Calculated properties

cubic beryllium sulfide (110) on a tetragonal bismuth oxyselenide (101) substrate, coincidence cell 2 by r2SCAN+rVV10 -> work of separation 0.400 J/m², shortest distance across 1.54 Å, interface dipole 1.23 eV
P4/mmm PdHg(110) on C2/m Al2O3(100) by r2SCAN+rVV10 (remark: this method failed a lab check: work of separation) -> work of separation 0.512 J/m²
L10 NbIr(100) on a trigonal hafnium ditelluride (0001) substrate by r2SCAN+rVV10 -> work of separation 1.59 J/m², shortest distance across 2.81 Å, contact potential -0.972 eV
orthorhombic Ge2ON2(010) on a monoclinic zinc metasilicate (100) substrate by r2SCAN+rVV10 -> work of separation 2.22 J/m², shortest distance across 1.76 Å, interface dipole 0.156 eV
Fm-3m Al(111) on Pm-3m HoTl(110) by r2SCAN+rVV10 -> work of separation 1.81 J/m², shortest distance across 2.82 Å, contact potential 0.303 eV
Pmc21 AlGaN2(100) [wurtzite (11-20)] on C2/c GdNbO4(010) by r2SCAN+rVV10 -> work of separation 2.62 J/m², shortest distance across 1.79 Å, interface dipole -0.331 eV
cubic magnesium germanide (110) on a monoclinic copper germanium selenide (010) substrate by r2SCAN+rVV10 -> work of separation 1.22 J/m², shortest distance across 2.41 Å, interface dipole -0.959 eV
bcc lithium(110) on a cubic HoTl(110) substrate by r2SCAN+rVV10 -> work of separation 1.37 J/m², shortest distance across 2.77 Å, contact potential -0.616 eV
P4/nmm LaSF(001) on R-3m KDyS2(0001) by r2SCAN+rVV10 -> work of separation 0.253 J/m², shortest distance across 3.21 Å, interface dipole 2.19 eV
C15 NdMg2(111) on a hexagonal ruthenium(0001) substrate by r2SCAN+rVV10 -> work of separation 3.45 J/m², shortest distance across 2.53 Å, contact potential -1.83 eV
F-43m ErNiSb(110) on P42/mnm TiO2(110) by r2SCAN+rVV10 -> work of separation 1.67 J/m², shortest distance across 2.08 Å, interface dipole -1.07 eV
rhombohedral potassium lutetium sulfide (10-14) on a tetragonal barium titanate (210) substrate by r2SCAN+rVV10 -> work of separation 1.55 J/m², shortest distance across 2.20 Å, interface dipole 0.322 eV
Im-3m Li(110) on I-43d Y2C3(110) by r2SCAN+rVV10 -> work of separation 1.60 J/m², shortest distance across 2.10 Å, contact potential 0.636 eV
fcc silver(111) on a rhombohedral RbLaS2(0001) substrate by r2SCAN+rVV10 (remark: this method failed a lab check: work of separation) -> work of separation 0.255 J/m²
hexagonal La10Si8O3(10-10) on an orthorhombic palladium monosilicide (011) substrate by r2SCAN+rVV10 -> work of separation 2.34 J/m², shortest distance across 2.28 Å, contact potential -1.87 eV
rock-salt magnesium oxide (100) on a cubic lead sulfide (100) substrate by r2SCAN+rVV10 -> work of separation 0.512 J/m², shortest distance across 2.98 Å, interface dipole 0.104 eV
Pu2C3-type yttrium sesquicarbide (110) on a fcc copper(110) substrate, coincidence cell 2 by r2SCAN+rVV10 -> work of separation 2.48 J/m², shortest distance across 1.97 Å, contact potential -1.59 eV
Pnma ScAlO3(001) on Fm-3m BaF2(110) by r2SCAN+rVV10 -> work of separation 1.04 J/m², shortest distance across 2.02 Å, interface dipole 1.95 eV
orthorhombic potassium triselenide (010) on a cubic lithium bromide (100) substrate by r2SCAN+rVV10 -> work of separation 0.374 J/m², shortest distance across 2.67 Å, interface dipole -1.27 eV
cubic titanium nitride (100) on a tetragonal Ti4O5(001) substrate by r2SCAN+rVV10 -> work of separation 3.00 J/m², shortest distance across 2.04 Å, contact potential 0.749 eV
tetragonal AlInP2(100) [zincblende (110)] on a hexagonal potassium bismuthide (10-10) substrate by r2SCAN+rVV10 -> work of separation 0.692 J/m², shortest distance across 3.00 Å, interface dipole 2.67 eV
monoclinic indium tantalate (010) on a rhombohedral MgPdF6(01-12) substrate by r2SCAN+rVV10 -> work of separation 0.636 J/m², shortest distance across 2.22 Å, interface dipole -0.312 eV
rutile iridium oxide (110) on a tetragonal germanium dioxide (100) substrate by r2SCAN+rVV10 (remark: this method failed a lab check: work of separation) -> work of separation 1.11 J/m²
tetragonal actinium oxybromide (001) on a chalcopyrite copper aluminum ditelluride (001) substrate by r2SCAN+rVV10 -> work of separation 0.152 J/m², shortest distance across 3.69 Å, interface dipole 0.0994 eV